compound  space group  functional  remark  C44 [GPa]  Poisson's ratio (Voigt–Reuss–Hill average)  polycrystalline longitudinal sound velocity [km s⁻¹]  polycrystalline shear wave velocity [km s⁻¹]  Debye temperature derived from elastic moduli [K]
BaSrZr2O6  Pmm2, orthorhombic  rigid-ion Morse (force field)  doubtful  75.59  0.263  7.429  4.212  570.8
CdHg6Se3Te4  R3m  PET-OMat-S (machine-learned potential)  -  12.25  0.328  2.750  1.392  143.1